Simulation summary

## alpha-Al2O3 (space group R-3c), N on O's site next to interstitial H, charge -1, spin 1/2, about C1 symmetry
HSE06 results
remark: this charge is never the stable one
total net spin on aluminum atoms: 0.02 electrons
total net spin on hydrogen atoms: 0.66 electrons
total net spin on nitrogen atoms: 0.00 electrons
total net spin on oxygen atoms: 0.32 electrons

## amorphous In-Ga-Zn oxide (In:Ga:Zn = 10:1:1), O atom (bonded to 2 In and 2 Zn; 2.75 Å from the defect) at interstitial H (charge -1; as H on metal; nearest metals In at 1.9 Å, In at 1.9 Å, In at 2.4 Å, Zn at 2.7 Å and In at 3.0 Å)
LAK on r2SCAN geometries results
remark: such values missed their lab check; a learned potential made the glass; usually not the lowest form at this charge
C_Q(¹⁷O): 1.44 MHz

## OH-terminated amorphous Ta2O5 (4.7 OH nm⁻²), reaction O-H* + SiMe3(NMe2) → O-SiMe3* + HNMe2 (SiMe3(NMe2) = (dimethylamino)trimethylsilane), at a gas pressure of 10 Pa, in a 1.27 nm² simulation cell
transition-state theory on HSE06-D3(BJ)//r2SCAN+rVV10 results
remark: r2SCAN+rVV10 missed its lab check on sticking probabilities; a lower path may exist; one patch of a glass that a learned potential made; the slab has a lower form; with estimated vibrations
log10 of the net rate per site in s⁻¹ at 150 °C, ignoring competing reactions: 4.4
log10 of the net rate per site in s⁻¹ at 250 °C, ignoring competing reactions: 4.3
log10 of the net rate per site in s⁻¹ at 350 °C, ignoring competing reactions: 3.9
log10 of the net rate per site in s⁻¹ at 450 °C, ignoring competing reactions: 3.3

## aqueous [Bi(H2PO4)(H2O)7]²⁺, square antiprismatic, singlet, ligand bound by 1 phosphoryl O, protonated at phosphoryl O ×2; ligand, in any protonation state: phosphate
B3LYP-D4/C-PCM with no outer waters results
bond length from Bi to the ligand's phosphoryl O: 2.355 Å
minimum Bi–O(H2O) bond distance: 2.507 Å
longest Bi–O(aqua) distance: 2.576 Å